Simulation summary

We ran LDA on neutral antisite P on the Zn sublattice (P_Zn) in chalcopyrite-type ZnSiP2 (32-atom cell) and found that its computed HOMO-LUMO energy gap ΔEHL is 0.000 eV.